1. Cu3Au-type Ni3Sn, +3% biaxial strain in the (001) plane: DFT (r2SCAN) electronic density of states near the Fermi level (within about 0.2 eV) 0.628 states/eV per atom, average Fermi velocity 1.643 10⁵ m/s, E_strained − E_unstrained 16.30 meV per atom, average in-plane stress (σxx + σyy)/2 (tensile > 0) 6.520 GPa
2. ordered Rb0.5K0.5AgTe (P-3m1): DFT (r2SCAN) E_form -0.8 eV per atom
3. Te6TiZr2 (P-3m1): BEEF-vdW wavenumber of the lowest-lying optical phonon at the Brillouin zone centre (negative if imaginary) 18.08 cm⁻¹
4. Ni2YZn (P6_3/mmc): hybrid DFT (HSE06) theoretical band gap 0.0 eV
5. Na2SrSnTe4 (I-42m): DFT (PBEsol) E_form -0.8 eV per atom
6. IrSn2 (Fm-3m): DFT (r2SCAN) E_form -0.3 eV per atom
7. IrNi (Pm-3m): vdW-DF2 (remark: without LO-TO splitting) highest optical phonon frequency at Γ 198 cm⁻¹
8. ordered Hf0.5Zr0.5Ta0.5Nb2.5S6 (P1): DFT (PBEsol) atomic volume 20 Å³/atom
9. Cs2AgTaSe4 (Fddd), -1% uniaxial strain along [010]: DFT (PBEsol) E_strained − E_unstrained 0.167 meV per atom, stress along the uniaxial loading direction (positive for tension) -0.156 GPa
10. LiNTeTh (R-3m): DFT (r2SCAN) density 7.320 g cm⁻³, average nearest-neighbor distance ⟨dNN⟩ 2.474 Å, a-axis length 4.182 Å, cell parameter along the c axis 34.20 Å, mean Te-site bond distance (CN = 4) 2.686 Å
11. Cl3Pu (P6_3/m): DFT (PBEsol) (remark: doubtful) electronic density of states near the Fermi level (within about 0.2 eV) 2.174 states/eV per atom, spin polarization ratio near the Fermi energy 100 %
12. Pb2CdSn2S5 (R-3m), +1.5% biaxial strain in the (0001) plane: DFT (r2SCAN) wavenumber of the lowest-lying optical phonon at the Brillouin zone centre (negative if imaginary) -41.58 cm⁻¹
13. CdHg2S3 (I-4m2): DFT-LDA C44 25.41 GPa, Hill-averaged Poisson ratio 0.385, polycrystalline P-wave velocity 3.603 km/s, polycrystalline transverse sound velocity 1.556 km/s, θD from the mean sound velocity 180.5 K
14. KMgCuS2 (P2/c), +1.5% shear strain between [001] and [010]: DD-RSH-CAM theoretical band gap 4.9 eV
15. ordered Hf0.5Zr0.5Se1.5Te0.5 (P3m1): rVV10 (remark: without LO-TO splitting) highest optical phonon frequency at Γ 238 cm⁻¹
16. Ni3Sb (P6_3/mmc): MACE-MPA-0 (machine-learned potential) E_form -0.1 eV per atom; vs experiment: Ni3Sb (δ, Pmmn): formation enthalpy -75.3 kJ/mol, or -0.195 eV/atom
17. ordered Rb0.5Cs0.5PbAs (C2/m): DFT-LDA atomic volume 33 Å³/atom
18. ordered In0.5Ga0.5S0.75Se0.25 (R3m): rev-vdW-DF2 effective mass of electrons 0.14 mₑ
19. AuC2SnTi4 (P-6m2): DFT (PBEsol) C33 299.6 GPa, C44 60.09 GPa, Hill-averaged Poisson ratio 0.296, polycrystalline P-wave velocity 5.784 km/s, polycrystalline transverse sound velocity 3.112 km/s, θD from the mean sound velocity 429.0 K
20. COTa2 (P4/mmm), on the lattice of Zr2CO: r2SCAN+rVV10 electronic density of states near the Fermi level (within about 0.2 eV) 0.541 states/eV per atom, average Fermi velocity 5.918 10⁵ m/s
21. As2CaCu2La (P-3m1): PET-OMat-S (machine-learned potential) (remark: without LO-TO splitting) highest optical phonon frequency at Γ 225 cm⁻¹
22. ordered K0.5Rb0.5AgO2 (Amm2), at 2.5 GPa: DFT (PBEsol) atomic volume 18 Å³/atom
23. BeMg3Te4 (I-42m): hybrid DFT (HSE06) theoretical band gap 3.2 eV
24. AlAs3BGa (Imm2): PBEsol+D3(BJ)-ATM effective mass of electrons 0.32 mₑ
25. B19 WIr (Pmma), +0.8% biaxial strain in the (001) plane: r2SCAN+SOC theoretical band gap 0.0 eV
26. SrSnF6 (Fm-3m): DFT (PBEsol) effective mass of electrons 0.72 mₑ
27. AsCuGeSe (R3m): PET-MAD-S 1.6 (machine-learned potential) (remark: metallic, and in good metals electrons carry most of the heat; the lattice part leaves out scattering by electrons, so may be too high) wavenumber of the lowest-lying optical phonon at the Brillouin zone centre (negative if imaginary) 57.45 cm⁻¹, κl,avg (300 K) 11.49 W m-1 K-1, in-plane (⊥ c) lattice thermal conductivity at 300 K 12.54 W m-1 K-1, lattice thermal conductivity in the c direction at 300 K 9.398 W m-1 K-1, κl,avg (300 K, no isotope scattering) 11.78 W m-1 K-1
28. LaMnO6Sb (P312), -3% biaxial strain in the (10-10) plane: optB86b-vdW+U magnetic moment per atom 0.3 Bohr magnetons per atom
29. TiRuFeGe (F-43m): revTPSS E_form -0.6 eV per atom
30. As2CsCu3K2 (R-3m): DFT-LDA atomic volume 24 Å³/atom
31. CuPdZn2 (P4/mmm): rev-vdW-DF2 E_form -0.3 eV per atom
32. CdS (R3m): DFT (r2SCAN) theoretical Eg (direct) 1.613 eV; vs experiment: CdS (hexagonal, P63mc): band gap 2.53 eV